{"compound": "(110)-oriented W2MoSi6 surface", "space_group": "Fmmm", "system": "film thickness 3.9 Å", "method": "PET-MAD-S 1.6 (machine-learned potential)", "surface energy [J/m²]": 2.57}
{"compound": "Sn2Pb3Si3", "space_group": "Pm", "method": "PBE", "mean distance from Si to its 4 nearest neighbours [Å]": 2.665, "mean distance from Pb to its 4 nearest neighbours [Å]": 2.816}
{"compound": "HfSnSi2O8", "space_group": "Immm", "method": "MACE-MPA-0+D3(BJ) (machine-learned potential)", "volume [Å³ per atom]": 10.1}
{"compound": "Th8Cd3Cu", "space_group": "P422", "system": "Al-on-Cd substitution (AlCd) (site 3 of 3), substitution level 1/6", "method": "PBEsol", "density of states within about 0.4 eV of the Fermi level [states/eV per atom]": 1.179}
{"compound": "galena (PbS)", "space_group": "Fm-3m", "lab value": "band gap = 0.42 eV (NaCl type, 300 K, direct)", "method": "rVV10+SOC", "calculated band gap [eV]": 0.00}
{"compound": "NbVO5", "space_group": "Cm", "method": "PET-OMat-S (machine-learned potential)", "volume [Å³ per atom]": 13.8}
{"compound": "Sc2CuS3Se", "space_group": "P-6m2", "system": "As-on-Se substitution (AsSe), substitution level 1/4", "method": "PBE+D3(BJ)", "substitution energy [eV]": 1.82}
{"compound": "BaAg2S2", "space_group": "P-3m1", "method": "PBE0@PBE", "calculated smallest direct gap [eV]": 2.678}